Calculations on TiV4CrGa2 in #132 with r²SCAN yield a heat of formation of -0.22 eV per atom.
Calculations on zinc-blende GaBi with r2SCAN+rVV10 yield a ρ of 7.34 g/cm^3, an energy relative to the most stable decomposition products of 5 meV/atom, a cohesive energy Ec of 2.78 eV per atom and a DOS at the Fermi level of 0.05 per eV per atom.
Calculations on Ba2Y2S5 in #55 with r²SCAN yield a computed lowest direct bandgap of 2.06 eV.
With r²SCAN, we obtain for SrMn2As2(105) in #139 a surface formation energy of 0.68 J/m².
With r²SCAN, we obtain for TiInC in #11 a ρ of 6.21 g/cm^3, a cohesive energy Ec of 5.53 eV per atom and a DOS at the Fermi level of 0.23 per eV per atom.
Calculations on wurtzite BeO with r²SCAN yield a modulus of rigidity (G) of 167 GPa and a Young's modulus E of 402 GPa. Experimentally, it has a shear modulus of 143 GPa (density 2.84 g/cm3, not fully dense) and a Young's modulus of 310 GPa (wurtzite, ceramic, 298 K).
With r²SCAN, we obtain for NbO2F in Cc a cell volume per atom of 14.8 Å3/atom.
Calculations on InTaN in #147 with r²SCAN yield a ρ of 10.59 g/cm^3, an energy relative to the most stable decomposition products of 138 meV/atom, a cohesive energy Ec of 5.82 eV per atom and a DOS at the Fermi level of 0.33 per eV per atom.